Calculated properties

Ba2HfO4 (space group I4/mmm, tetragonal) was studied in PBEsol, where its stiffness matrix element C33 equals 207.4 GPa, its stiffness matrix element C44 equals 45.61 GPa, its isotropic Poisson ratio (VRH) equals 0.282, its longitudinal wave speed c_L in a polycrystal equals 5.239 km s⁻¹, its polycrystalline transverse sound velocity equals 2.885 km s⁻¹ and its θ_D from elastic constants equals 377.7 K. Within r²SCAN, ZnSe (space group R3m, rhombohedral) is found to have a calculated min. direct gap of 1.895 eV. Experimentally, ZnSe (F-43m) has a band gap of 2.58 eV (298 K). Within LDA, ZrTiZnGa (space group I-4m2) (-2.4% biaxial strain in the (001) plane) is found to have a calculated band gap of 0.00 eV. Within SevenNet-l3i5 (machine-learned potential), MoCr3Al2C2 (space group P3m1, trigonal) is found to have an E_f of -0.22 eV per atom. Within PET-OMat-S (machine-learned potential), Cr3Co (space group Pm-3n, cubic) (+1.6% uniaxial strain along [001]) is found to have a strain energy of 3.018 meV/atom and a stress along the uniaxial loading direction (positive for tension) of 5.325 GPa. C9H14Cl6N2O4 (space group P21, monoclinic) was studied in r2SCAN+D3(BJ) (remark: doubtful: it includes the strain energy of another functional's geometry), where its E_f equals -0.45 eV per atom. NaZn2AlSe4 (space group Aem2, orthorhombic) was studied in N12, where its V/N equals 24.3 Å3/atom. Within HSE06+D3, GaAlSe2 (space group P-6m2, hexagonal) (-1% biaxial strain in the (0001) plane) is found to have a calculated min. direct gap of 2.651 eV, a median photon energy of the optical transitions of 6.138 eV, a strain energy of 1.937 meV/atom and an average in-plane stress (σ_xx + σ_yy)/2 (tensile > 0) of -1.225 GPa. MgInVCl6 (space group P312, trigonal) was studied in MS-B86bl, where its electronic density of states near the Fermi level (within about 0.2 eV) equals 0.455 states/eV per atom, its spin polarization near E_F equals 99.19 % and its highest spin moment of any atom equals 2.081 μ_B. Within N12, Ba2CuAgSb2 (space group P-6m2, hexagonal) (+1% uniaxial strain along [11-20]) is found to have a strain energy of 0.586 meV/atom and a stress along the uniaxial loading direction (positive for tension) of 0.727 GPa. Fe3Ni2 (space group P4/mmm, tetragonal) (-0.8% uniaxial strain along [100]) was studied in EAM (force field), where its V/N equals 10.5 Å3/atom. Within HSE06+D3, C20H8N2S4 (space group P21/c, monoclinic) (at 2 GPa) is found to have a calculated band gap of 2.60 eV. Within PET-OMat-S (machine-learned potential), Al4SnC2Se (space group P-6m2, hexagonal) (remark: without LO-TO splitting) is found to have a maximum zone-center phonon frequency (no LO-TO splitting) of 571 cm^-1. Within r2SCAN+rVV10, Hf6ZnBi2 (space group P-62m) is found to have an E_f of -0.26 eV per atom. Within r²SCAN, CoPt3 (space group I4/mmm) is found to have an isotropic Poisson ratio (VRH) of 0.330, a longitudinal wave speed c_L in a polycrystal of 4.458 km s⁻¹, a polycrystalline transverse sound velocity of 2.245 km s⁻¹ and a θ_D from elastic constants of 307.6 K. CO2 phase III (at 4 GPa) was studied in PBEsol+D3(BJ), where its electron effective mass equals 1.35 m₀.